Simulation summary

formula	case	method	remark	O 1s BE shift (initial state only) vs. mean O BE of the defect-free film [eV]	initial-state O 1s core-level binding energy shift relative to the same atom in the defect-free structure [eV]
a-InGaZnO4	O atom (bonded to 2 Ga and 1 Zn; to 1 In, 2 Ga and 1 Zn without the defect; 3.03 Å from the defect) at an O vacancy holding two H (charge +2; as one H on metal and a hydroxyl; the missing O was bonded to 2 In and 1 Zn; nearest metals In at 2.0 Å, In at 2.3 Å, Zn at 2.7 Å, Ga at 3.4 Å and Ga at 3.6 Å)	r²SCAN	not checked against measurements; a learned potential made the glass; the structure isn't a minimum in HSE06; without the cell's charged background, about 0.2 eV higher per unit of positive charge; with the core hole its sign may differ	0.19	0.26